* Ca2Zn3Ga4Al [P-4m2], neutral antisite Zn on the Ga sublattice (site 2 of 3), 40-site supercell: DFT (r2SCAN) mean outward shift of the defect site's first shell of neighbours -0.022 Å, largest shift of a host atom 0.043 Å